First-principles data

Compound; Symmetry; Case; Theory; Bond length r(H–S) in the defect centre [Å]
2H-MoS2; P63/mmc; interstitial H, 2H polytype, at the measured lattice, charge 0, Cs symmetry; RPBE; 1.416